Computed values

Calculations on manganese gallium oxide (Mn3Ga2O8) [C2/m, monoclinic] (start: r²SCAN) with spin-polarised G₀W₀@r2SCAN yield a lowest empty d level relative to the conduction band minimum (G0W0 on top of r²SCAN) of 0.00 eV.

Calculations on BaAg2MnV2O8 [P-3, trigonal] (start: r²SCAN) with spin-polarised G₀W₀@r2SCAN yield a lowest empty d level relative to the conduction band minimum (G0W0 on top of r²SCAN) of 0.27 eV.

With spin-polarised G₀W₀@r2SCAN, we obtain for calcite-type VBO3 (start: r²SCAN) a lowest empty d level relative to the conduction band minimum (G0W0 on top of r²SCAN) of 0.00 eV.